Computed values

Q: What does rev-vdW-DF2 give for the band of the Si-O stretch of OH bonded to Si (mixed with the motion of the slab's own bonds; one mode per cell) at the reacting site before the step O-HfCl3* + H2 → O-HfHCl2* + HCl (earlier: HfCl4 binds at O-H and loses Cl as HCl) on α-cristobalite SiO2(101) with 4.9 single silanols per nm² (1.6 nm² cell)?
A: The average length of the stretching bonds is 1.647 Å.